Computed values

* cerium thorium oxide Ce₃ThO₈ (Pm3̄m): DFT-r2SCAN calculated least direct gap 2.03 eV, calculated band gap with spin-orbit coupling 1.80 eV
* Y-Ta-Pt-Ga compound Y₂TaPt₄Ga₃ (P4̄m2): DFT-r2SCAN volume 18.6 Å³ per atom